Computed values

DFT (PBEsol) run on NiCu (P-6m2), (11-20) surface plane, 4.9 Å thick layer finished: work function = 4.58 eV
PBE+D3(BJ) run on BiVS2Se2 (Pm), freestanding sheet, 1 layer thick finished: work function = 5.47 eV
RPBE run on Fe2CoCu (Pmmm), (110) surface plane, 8.0 Å thick layer finished: work function = 4.80 eV
DFT (PBEsol) run on ordered Hf0.5Ti0.5Si (Pmc21), (010) surface plane, 10.2 Å thick layer finished: work function = 3.99 eV
DFT (PBEsol) run on BeGeAs2 (R3m), (11-20) surface plane, 5.7 Å thick layer finished: work function = 5.34 eV
r2SCAN meta-GGA run on CoNiAl2 (Pmc21), (010) surface plane, 4.9 Å thick layer finished: work function = 3.74 eV
RPBE run on ordered Zr0.5Ti0.5Si2 (Amm2), (010) surface plane, 3.6 Å thick layer finished: work function = 4.21 eV
DFT (PBE) run on HfTiSbP (P63mc), (11-20) surface, 3.7 Å film finished: work function = 4.62 eV
DFT (PBEsol) run on CuAuSn, (001) film, about 13 Å thick ({001} on the underlying tetragonal axes), with Sb for the outermost Sn finished: work function = 4.72 eV
DFT (PBE) run on PbSiGe2 (P3m1), (11-20) surface plane, 4.2 Å thick layer finished: work function = 4.26 eV
vdW-DF-cx run on CoPt, (11-20)-oriented film, ~8 Å thick ({110} of the parent cubic lattice), outermost Co replaced by Ir finished: work function = 5.35 eV
DFT (PBEsol) run on PtPdSi2 (Pmc21), (010) surface plane, 12.2 Å thick layer finished: work function = 4.85 eV